First-principles data

reaction HCOOH* → HCO* + OH* on Ir(111) precovered with 1.9 hfac per nm², 1.61 nm² cell, hfac: hexafluoroacetylacetonate; rev-vdW-DF2 (remark: this method missed its lab check on clean surfaces' barriers; the clean surface's cell may differ in width); transition-state energy relative to that on the clean surface, both referenced to the gas phase: 0.09 eV
SiHCl3* dissociation to SiHCl2* + Cl* on the (111) face of Si-terminated C54 TiSi2 carrying 10.3 Cl per nm², surface cell area 1.36 nm²; rev-vdW-DF2 (remark: this method missed its lab check on clean surfaces' barriers; the layer has a lower arrangement that the search missed; the surface itself rearranges; counts from the reactant's rearranged layer; the top may be too high, as its layer is in a higher form than the reactant's; may include a further rebuilding of the surface; the clean surface's value is doubtful); transition-state energy relative to that on the clean surface, both referenced to the gas phase: 1.63 eV
acetylacetonate complex Rh(acac)(CO)2* splitting into Rh(acac)(CO)* and CO* on Rh(111) precovered to 15.9 Zn per nm², 1.57 nm² cell, acac: acetylacetonate; optB88-vdW//rev-vdW-DF2 (remark: the same calculation in rev-vdW-DF2 missed its lab check on clean surfaces' barriers; it binds differently on the clean surface); transition-state energy relative to that on the clean surface, both referenced to the gas phase: 2.74 eV
CH3OH* → CH2OH* + H* on Ru(0001) precovered with 5.9 C2H5/nm², surface cell area 1.02 nm²; optB88-vdW//rev-vdW-DF2 (remark: the same calculation in rev-vdW-DF2 missed its lab check on clean surfaces' barriers; the barrier may be too high, as the path starts above the reactants' lowest state; it binds differently on the clean surface); transition-state energy relative to that on the clean surface, both referenced to the gas phase: 0.87 eV